First-principles data

Task: estimate the r2SCAN+rVV10 result for the reaction [C2H2N3]* + Mo(CO)6 → [C2H2N3]Mo(CO)5* + CO at a full inhibitor layer of 1,2,4-triazole (bound by triazole + NH2* → C2H2N3* + NH3; 3.4 per nm²), less one molecule per cell, on a-Si₃N₄ slab terminated by NH₂ (4.3 nm⁻²) and NH (4.3 nm⁻²) (1.16 nm² cell) (remark: one patch of a glass that a learned potential made; the slab has a lower form).
Answer: atoms-in-molecules (AIM) charge of the reacting N atom at the transition state -1.23 e, atoms-in-molecules (AIM) charge of the reacting Mo atom at the transition state 1.44 e and atoms-in-molecules (AIM) charge of the reacting C atom at the transition state 1.16 e